First-principles data

compound & symmetry & case & functional & remark & top optical phonon [cm⁻¹] \\
\hline
rhombohedral LiBrF$_6$ & #166 & - & SevenNet-l3i5 (machine-learned potential) & without LO-TO splitting & 516 \\
trigonal CsScCdCl$_6$ & #149 & - & MACE-MPA-0 (machine-learned potential) & without LO-TO splitting & 296 \\
monoclinic Cs$_2$U$_2$O$_7$ & #12 & +0.75% (001) biaxial strain & r2SCAN & without LO-TO splitting & 778 \\
Ag2MgS2 & P21/c & - & PET-OMAD-S (machine-learned potential) & without LO-TO splitting & 361 \\
orthorhombic Ti$_3$Pt & #63 & - & PET-OMat-S (machine-learned potential) & without LO-TO splitting & 238 \\
tetragonal MgZnS$_2$ & #115 & +1.5% (001) biaxial strain & PBEsol & without LO-TO splitting & 348 \\
trigonal Ca$_3$NbFe$_2$S$_9$ & #164 & - & PET-OMat-S (machine-learned potential) & without LO-TO splitting & 411 \\
tetragonal In$_4$Ga$_3$AlAs$_8$ & #115 & - & PET-OMat-S (machine-learned potential) & without LO-TO splitting & 343 \\